Q: What does RPBE-D3//r2SCAN+rVV10 give for PH₃ on an a-Si₃N₄ slab with 4.3 F and 4.3 NH groups per nm² (molecular adsorbate, areal density 0.86 nm⁻²) (remark: not checked against measurements; one small patch, and a learned potential made the glass; the surface is metastable, as it has a lower form)?
A: The E_ad (negative values indicate attraction to the surface) is -0.34 eV.

Task: estimate the ωB97M-V//r2SCAN+rVV10 result for SiMe3Cl adsorbed on GaN(0001), with three Cl for every four top Ga atoms (coverage 0.95 per nm², intact) (remark: not checked against measurements; the slab has an unscreened polarization field).
Answer: E_ad (negative values indicate attraction to the surface) -0.42 eV

Q: What does optB88-vdW//rev-vdW-DF2 give for atomic F adsorbed on Ru/Si-terminated CsCl-type RuSi(110) precovered with 15.4 F per nm² (slab area 0.97 × 10⁻¹⁴ cm² per cell) (remark: the same calculation in rev-vdW-DF2 missed its lab check on clean surfaces; the surface itself rearranges; the layer rearranges into a lower form than its reference; an adsorbed state may be short-lived; the layer has a lower arrangement that the search missed; the search may have missed a lower arrangement of the layer; may include a further rebuilding of the surface; the layer is metastable)?
A: The adsorption energy, with more negative values meaning stronger binding is -3.98 eV.

Task: estimate the RPBE//rev-vdW-DF2 result for RuCl₄* on NH-precovered Ru(0001), 7.9 NH nm⁻² (slab area 1.02 × 10⁻¹⁴ cm² per cell) (remark: the same calculation in rev-vdW-DF2 missed its lab check on clean surfaces).
Answer: adsorption energy, with more negative values meaning stronger binding -2.05 eV

Task: estimate the rev-vdW-DF2//r2SCAN+rVV10 result for Zr(NEtMe)4 adsorbed on 4H-SiC(0001), with one H on each top Si atom (molecular adsorbate, areal density 0.64 nm⁻²) (remark: not checked against measurements).
Answer: E_ad (negative values indicate attraction to the surface) -0.58 eV

Task: estimate the r2SCAN+rVV10 result for the CpHf(NMe2)3 + clean Rh(111) adsorption system (molecular adsorbate, areal density 1.01 nm⁻²) (remark: this method missed its lab check; partly dissociated, with a bond stretched by over 18%).
Answer: E_ad (negative values indicate attraction to the surface) -3.91 eV

Q: What does RPBE//rev-vdW-DF2 give for TiCpCl3 adsorbed on Al-terminated γ-TiAl(110) precovered with 17.5 Al per nm² (1.37 nm² cell) (remark: the same calculation in rev-vdW-DF2 missed its lab check on clean surfaces; an adsorbed state may be short-lived)?
A: The adsorption energy, with more negative values meaning stronger binding is 0.05 eV.

Q: What does ωB97M-V//r2SCAN+rVV10 give for GeH₄ on Cl-terminated Si(111), all top-layer Si dangling bonds capped by Cl (molecular adsorbate, areal density 0.87 nm⁻²) (remark: not checked against measurements)?
A: The E_ad (negative values indicate attraction to the surface) is -0.17 eV.

Task: estimate the rev-vdW-DF2//r2SCAN+rVV10 result for SiMe3Cl adsorbed on α-cristobalite SiO2(101) with 4.9 Si-H per nm² (molecular adsorbate, areal density 0.61 nm⁻²) (remark: not checked against measurements).
Answer: E_ad (negative values indicate attraction to the surface) -0.31 eV

Task: estimate the HSE06-D3//r2SCAN+rVV10 result for N₂H₄-adsorbed hydroxylated bixbyite In₂O₃ (111) surface, 3.4 bridging OH groups/nm² (molecular adsorbate, areal density 0.56 nm⁻²) (remark: not checked against measurements).
Answer: E_ad (negative values indicate attraction to the surface) -1.36 eV

Q: What does rev-vdW-DF2//r2SCAN+rVV10 give for PH₃ adsorbed at a fluorinated α-Al₂O₃(11̄02) surface carrying 8.2 singly coordinated and 8.2 bridging F atoms per nm² (molecular adsorbate, areal density 0.82 nm⁻²) (remark: not checked against measurements; the surface is metastable, as it has a lower form; a bond of the surface opens)?
A: The E_ad (negative values indicate attraction to the surface) is -0.59 eV.

Q: What does rev-vdW-DF2 give for the CH₃–MoSi₂(110) adsorption system (tetragonal substrate, molybdenum/silicon surface termination) (remark: this method missed its lab check)?
A: The adsorption energy, with more negative values meaning stronger binding is -2.06 eV and the energy of formation from CH₄(g) and H₂(g) is 0.40 eV.

Q: What does RPBE//rev-vdW-DF2 give for MoO₂Br₂ on O-precovered Mo(321) (10.8 O/nm²) (slab area 1.11 × 10⁻¹⁴ cm² per cell) (remark: the same calculation in rev-vdW-DF2 missed its lab check on clean surfaces; the layer rearranges into a higher form than its reference, and a lower one may exist)?
A: The adsorption energy, with more negative values meaning stronger binding is -1.06 eV.

Q: What does r2SCAN+rVV10 give for GaMe3 adsorbed on hydroxylated monoclinic ZrO2(001), with 7.5 bridging OH per nm² (molecular adsorbate, areal density 0.93 nm⁻²) (remark: not checked against measurements)?
A: The E_ad (negative values indicate attraction to the surface) is -1.14 eV.

Task: estimate the RPBE//rev-vdW-DF2 result for HCl adsorbed on Si-terminated IrSi(011) (axes b < a < c) precovered with 8.9 Cl per nm² (1.57 nm² cell) (remark: the same calculation in rev-vdW-DF2 missed its lab check on clean surfaces).
Answer: adsorption energy, with more negative values meaning stronger binding 0.05 eV and shift in adsorption energy vs. the clean surface (positive if weaker) 0.05 eV

Task: estimate the RPBE//rev-vdW-DF2 result for CuCl on Al-terminated θ-CuAl₂(001) with 19.2 preadsorbed H atoms per nm² (slab area 1.46 × 10⁻¹⁴ cm² per cell) (remark: the same calculation in rev-vdW-DF2 missed its lab check on clean surfaces).
Answer: adsorption energy, with more negative values meaning stronger binding -2.79 eV